Computed values

r²SCAN run on Tl2SnCd2Te4 (C2/m) finished: hole mass (harmonic mean over directions) = 0.314 m_e